DFT results

- SiO₂ (amorphous, surface OH: 4.1 nm⁻²), band of the O-H stretch of hydrogen-bonded OH bonded to Hf and Si (one mode per cell) at the reacting site before the step O-H* + O-HfBr3* → (O)2HfBr2* + HBr (earlier: HfBr4 binds at O-H and loses Br as HBr), 1.5 nm² surface cell: DFT (PBEsol) (remark: one small patch, and a learned potential made the glass) mean length of the stretching bonds 0.996 Å